{"compound": "AlN", "system": "Y–Y defect pair (Y(Al)–Y(Al)), charge -1, spin 1/2, about Cs symmetry, nucleus: N with 3 Al at 1.82 to 1.86 Å and 1 Y at 2.17 Å, 2.17 Å from the atom with the most spin, mean of 2 alike", "method": "DD-PBE0 on HSE06 geometries", "isotropic ¹⁴N hyperfine coupling a [MHz]": 13.4, "axial ¹⁴N hyperfine coupling b (A∥ = a + 2b) [MHz]": 1.00, "quadrupole coupling eQVzz/h of ¹⁴N [MHz]": -1.32, "net spin on the atom (in its Voronoi cell) [electrons]": 0.035}
{"compound": "clean MgO(100) slab", "system": "band of the umbrella of CH3 bonded to N (mixed with the antisymmetric deformation of CH3 bonded to Si; 2 modes per cell) at the reacting site after the step SiMe3(NMe2) → SiMe3* + NMe2*, 1.4 nm² cell", "method": "r2SCAN+rVV10", "remark": "not checked against measurements; the product may have lower forms", "infrared intensity (per cell, field normal to the surface) [km/mol]": 4.5}